crystal	case	theory	remark	result
adsorbate-free W(110)	surface W atom (bonded to 10 W, and to C of the adsorbate; level with the adsorbate-free surface's top heavy atom; one of 3 alike) beside the adsorbed product of the step Ru(dmbd)(CO)3 → Ru(dmbd)(CO)2* + CO* (dmbd = 2,3-dimethylbutadiene), coverage 0.88 per nm²	RPBE ΔSCF on r2SCAN+rVV10 geometries	its lab check passed, but had no case like this; the product may have lower forms	core-level W 4f7/2 binding energy (from the Fermi level, calibrated to one measured line) 31.17 eV; core-level W 4f7/2 binding-energy shift (relative to the substrate's own line) -0.22 eV
a-HfO2-coated a-In3GaZn2O8	O atom (bonded to 3 Hf at 2.14 to 2.24 Å and 1 In at 2.29 Å; 0.5 Å into the amorphous HfO2 from the interface) in a stack	r2SCAN ΔSCF on HSE06 geometries	atoms' shifts narrowly missed their lab check; one small model of the interface	core-level O 1s binding-energy shift (relative to the mean line inside the amorphous HfO2) 0.54 eV